crystal; case; functional; attractive force drawing F back to the surface after 6.74 fs [eV/Å]; attractive force drawing F back to the surface after 14.89 fs [eV/Å]; attractive force drawing F back to the surface after 25.29 fs [eV/Å]; attractive force drawing F back to the surface after 36.22 fs [eV/Å]; attractive force drawing F back to the surface after 52.19 fs [eV/Å]; attractive force drawing F back to the surface after 70.47 fs [eV/Å]
Si(100)-(2×1):Cl surface (one Cl per dimer atom) after substitution of F for Cl at 1.7 sites/nm²; recoil ejection of F from the surface, one trajectory with 6.889 eV imparted along the outward normal to F lying 0.44 Å below the uppermost atom and held to the surface by 1 F-Si bond, 1.18 nm² surface cell at 0 K; r2SCAN molecular dynamics; 4.05; 3.12; 1.97; 1.16; 0.46; 0.21